Calculations on Ra2PO2N2H (Pnma) with r2SCAN+rVV10 yield a net magnetic moment μ of 0.00 Bohr magnetons per atom.

Calculations on the (010) surface plane of Mg2HgSe3 (Cc) with r2SCAN+rVV10 yield an ionization potential of 6.32 eV.